{"formula": "+2%-strained GaIn3As4", "xc": "HSE with spin-orbit coupling, exact exchange interpolated by composition", "energy of the lowest X or L valley above the Γ valley [eV]": 0.703}